First-principles data

quartz (silica) (space group P3221), Va_Si, net magnetization 1 μB (q = -3), 0 μB (q = -4), metastable geometry for q = -3 / DD-r2SCAN (remark: an unsure charge correction; such values missed their lab check) / vertical PL energy, conduction band electron captured by the defect at q = -3 2.09 eV / vertical photoionization energy for electron emission from charge state -4 4.87 eV / vertical photoluminescence energy for hole capture at charge -4 5.71 eV / optical ionization energy (vertical) for hole detrapping from charge -3 8.49 eV
gas-phase dissociative electron attachment e⁻ + Me2C=CH2 → CH3CCH2⁻ + CH3, parent molecule: isobutene / PBE0-D3(BJ)//ωB97X-D3(BJ) (remark: not checked against measurements) / reaction threshold energy from thermochemistry at 0 K 3.64 eV
bimolecular gas-phase abstraction step H + TiBr4 → TiBr3 + HBr / transition-state theory with Eckart tunneling on ωB97M-V//ωB97X-D3(BJ) (remark: not checked against measurements) / base-10 logarithm of the limiting high-pressure rate constant k∞ in cm³ molecule⁻¹ s⁻¹ at 100 °C -12.8 / base-10 logarithm of the limiting high-pressure rate constant k∞ in cm³ molecule⁻¹ s⁻¹ at 200 °C -12.1 / base-10 logarithm of the limiting high-pressure rate constant k∞ in cm³ molecule⁻¹ s⁻¹ at 300 °C -11.6 / base-10 logarithm of the limiting high-pressure rate constant k∞ in cm³ molecule⁻¹ s⁻¹ at 400 °C -11.3
added Co atom in a-SiOCN (11% H), EF at midgap / r2SCAN (remark: not checked against measurements; the glass is a bond-switching model) / minimum-energy charge state q 0.00 e
atomic O on the Ni/Si-terminated NiSi(111) surface, axes b < a < c, 1.3 O atoms/nm², most stable site / rev-vdW-DF2 / height of O relative to the top atomic plane of the clean surface 0.81 Å / d_min(O–Si) 1.70 Å / Bader net atomic charge Q(O) -1.56 e
AlIr (space group Pm-3m), unsupported nanowire of diameter 0.57 nm with its axis along [110], made, wire stoichiometry Al4Ir4, 8 atoms in the 1D unit cell, temperature 300 K, axial current flow / PBEsol on rescaled r2SCAN geometries (remark: not checked against measurements) / ballistic conductance at -0.2 eV relative to the Fermi level 2.05 G₀ / ballistic conductance at -0.1 eV relative to the Fermi level 1.11 G₀ / ballistic conductance at +0.1 eV relative to the Fermi level 1.69 G₀ / ballistic conductance at +0.2 eV relative to the Fermi level 3.70 G₀
polar orthorhombic (Pca21) HfO2 with Sc on 6.25% of the cation sites and Nb on 6.25% of the cation sites, stress-free, one quasi-random Hf28Sc2Nb2O64 cell, single domain, axis 1 the long one and 3 along the polarization as counted from fluorite / HSE06 (remark: not checked against measurements) / C44 96 GPa / C55 87 GPa / C66 131 GPa
Ir(111)-(2×2) with 0.25 ML of O in fcc sites, N atom (bonded to 2 C and Hf, and to Ir of the surface; one of 2 alike) of intact adsorbed Hf(NMe2)4, adsorbate coverage of 0.98 per nm² / PBEsol ΔSCF on r2SCAN+rVV10 geometries (remark: not checked against measurements) / ΔBE(N 1s) vs. N bonded to 2 C and Hf in Hf(NMe2)4(g) after adding Φ of the adsorbate-free surface 0.64 eV
hydrogenated amorphous silicon nitride (SiN:H) with 20% H (modelled as Si44N62H26), reaction Si-H + HF → Si-F + H2 of one molecule with one Si-H bond, lowest found in a search over such bonds / PBE0-D3(BJ) on r2SCAN+rVV10 geometries (remark: the same calculation in r2SCAN+rVV10 missed its lab check on reaction energies; the glass is a bond-switching model) / ΔE_rxn (vs. free molecule + empty glass, by-product removed to the gas phase, negative = favourable) -1.48 eV
the gas-phase dissociation SiHMe → SiMe + H / B2GP-PLYP-D3(BJ)//ωB97X-D3(BJ) (remark: not checked against measurements) / BDE at 0 K 3.12 eV
copper–tin neutral-atom pair in isolation, lowest electronic state found, classical scattering, repulsive part of the potential, vs. center-of-mass energy / scalar-relativistic LDA (remark: not checked against measurements) / transport cross-section σtr at E = 100 eV 4.31 Å² / transport cross-section σtr at E = 300 eV 2.79 Å² / transport cross-section σtr at E = 1000 eV 1.52 Å² / transport cross-section σtr at E = 3000 eV 0.808 Å²
a free-standing (101) film of 6 cation layers cut from polar orthorhombic (Pca21) ZrO2, polar axis c, 1×2 cell, with 1 × (O²⁻ added on the positive face and O²⁻ taken off on the negative face) per 74 Å² cell / HSE06 on r2SCAN+rVV10 geometries (remark: this method missed its lab check; the k-mesh can miss a band edge) / ionization energy from the bulk VBM at the positive polar surface 7.58 eV / ionisation energy from the bulk band edge (polarisation's negative face) 7.25 eV
gas-phase reaction P(nPr)Cl2 → PCl2 + nPr / PBE0-D3(BJ) / P-C internuclear distance to the outgoing ligand in the undissociated reactant 1.833 Å / total Wiberg-Mayer bond index to the leaving ligand 0.96 / relaxed force constant of the breaking bond 275 N/m / Bader charge of the leaving ligand in the reactant -0.41 e / non-ZPE-corrected dissociation energy to fragments in their unrelaxed geometries 322 kJ mol⁻¹
H added to a Ga vacancy near the interface of amorphous Al2O3 on amorphous InGa3Zn2O8, z = 2.2 Å into amorphous InGa3Zn2O8, with z = 0 at interface 1 / HSE06 (remark: one site in one model; the defect moves or rebonds away from this site) / total spin moment in charge state -1 1 μB / distance from the H atom to its nearest bonded neighbor, O, in the -1 charge state 0.965 Å / IAO charge of the H atom, charge state -1 0.41 e / largest atomic Hirshfeld spin population, on O, charge state -1 0.83 μB
hafnon (hafnium silicate), B_Si, charge 0, spin 1/2, about Cs symmetry, nucleus: Hf with 8 O at 2.06 to 2.30 Å, 2.3 Å from the atom with the most spin / r2SCAN on HSE06 geometries (remark: the isotropic part lacks core polarization) / Hf-177 isotropic HFCC -10.9 MHz / dipolar ¹⁷⁷Hf hyperfine coupling constant T (A∥ = a_iso + 2T) -0.68 MHz
*HCOOH → *HCOO + *H on CH3C*-precovered Rh(111), 4.0 CH3C* nm⁻², A = 1.01 nm² / harmonic transition-state theory on RPBE//rev-vdW-DF2 (remark: any barrier to entering the layer is left out) / log10 of the reactive uptake coefficient at 300 °C, excluding site blocking by the layer -5.6